{"formula": "SrAu5Ga", "sg": "I-4m2", "xc": "r2SCAN", "energy of formation [eV/atom]": -0.4}
{"formula": "Ag₂TaHf₅", "sg": "#115", "xc": "r2SCAN+SOC", "remark": "doubtful: it includes the strain energy of another functional's geometry", "energy of formation [eV/atom]": 0.1}
{"formula": "In₂Pd₁₂ZrHf", "sg": "#139", "xc": "r2SCAN+SOC", "remark": "doubtful: it includes the strain energy of another functional's geometry", "energy of formation [eV/atom]": -0.7}
{"formula": "RhMnZr₂", "sg": "#123", "xc": "r2SCAN", "energy of formation [eV/atom]": -0.5}
{"formula": "W4MoS6Te4", "sg": "Cm", "case": "sheet, 1 layer", "xc": "PET-MAD-S 1.6+D3(BJ) (machine-learned potential)", "energy of formation [eV/atom]": -0.6}
{"formula": "Ga₂Ca₈Si", "sg": "#12", "xc": "PBEsol", "energy of formation [eV/atom]": -0.3}
{"formula": "Co3Se4", "sg": "C2/m", "xc": "PET-OMat-S (machine-learned potential)", "energy of formation [eV/atom]": -0.3, "measured": "Co0.75Se (alloy, γ): formation enthalpy -71.4 kJ/mol (873 K result recalculated to 298 K with estimated heat capacity, isopiestic vapour pressure)"}
{"formula": "Au₅Sc", "sg": "#12", "xc": "MS1", "remark": "doubtful: it includes the strain energy of another functional's geometry", "energy of formation [eV/atom]": -0.5}
{"formula": "InMg₃O", "sg": "#221", "xc": "mBEEF", "energy of formation [eV/atom]": -1.0}
{"formula": "Bi₂Sr₂O₂Te₃", "sg": "#12", "xc": "HSE06", "remark": "doubtful: it includes the strain energy of another functional's geometry", "energy of formation [eV/atom]": -1.4}
{"formula": "Sn₄CaO₉", "sg": "#5", "xc": "HSE06", "energy of formation [eV/atom]": -1.8}
{"formula": "YCaO₄", "sg": "#8", "xc": "MACE-MPA-0 (machine-learned potential)", "energy of formation [eV/atom]": -2.6}